Simulation summary

La2CoPN [P21/m]; r²SCAN; average net Bader charge per La atom 1.58 e; average net Bader charge per Co atom -0.03 e; average net Bader charge per P atom -1.46 e; average net Bader charge per N atom -1.67 e
Heusler Co2HfAl; r²SCAN; average net Bader charge per Co atom -1.42 e; average net Bader charge per Hf atom 1.44 e; average net Bader charge per Al atom 1.40 e
CaLa2Sc [No. 123]; r²SCAN; average net Bader charge per La atom 0.07 e; average net Bader charge per Sc atom -0.79 e
ZrSbS4 [C2/m]; r²SCAN+rVV10; average net Bader charge per Zr atom 2.17 e; average net Bader charge per Sb atom 1.51 e; average net Bader charge per S atom -0.92 e